When substitutional antimony on the tellurium site in double perovskite Ba2CaTeO6 is calculated with r2SCAN with HSE06 band edges, the (1-/0) thermodynamic transition level above the valence band edge is 1.09 eV and the (1-/0) thermodynamic transition level below the conduction band edge is 4.14 eV.
We ran HSE06 on tantalum dioxychloride (Cmcm) and found that its computed 1L band gap is 3.81 eV.
We ran r2SCAN with HSE06 band edges on hafnium on the barium site in BaHf(BO3)2 (R-3c) and found that its zero-phonon energy for hole capture at a centre of charge +1 is 4.10 eV, its Franck–Condon relaxation energy on hole trapping by the +1 charge state is 1.29 eV, its mean energy of the phonons coupled to hole capture by a centre of charge +1 is 71 meV, its Huang–Rhys factor S (lower bound, hole capture, q = +1) is 18.1, its classical hole capture barrier from the configuration coordinate diagram (initial charge +1) is 1.54 eV and its peak emission energy E_em for hole capture at charge +1 (if radiative) is 2.81 eV.
We ran r²SCAN on the (100) face of Bi6MgNb3O18 (P1) (O-terminated, with Bi, O and NbO2 beneath) and found that its vacuum work function is 6.35 eV.
When a random alloy of Mg0.636Zn0.364Te (P63mc) is calculated with r2SCAN+rVV10, the mean first-shell distance R for Mg–Te pairs is 2.78 angstrom and the mean first-shell distance R for Zn–Te pairs is 2.66 angstrom.
We ran r2SCAN+U on the (11-20) face of MgZnCoF6 (P-31c) (terminated by 3 F, with MgZnCo beneath) and found that its E_surf is 0.69 J/m2.
We ran HSE06 on a randomly mixed alloy of B0.067Al0.933N (P63mc) and found that its computed E_g (with SOC) is 5.65 eV and its computed bandgap bowing coefficient b is 3.93 eV.
We ran r2SCAN+U on the (001) face of NaFe(SO4)F·2H2O (P21/m) (O-terminated, with O and 2 H beneath, from the bulk band edges) and found that its electron affinity χ is 2.03 eV.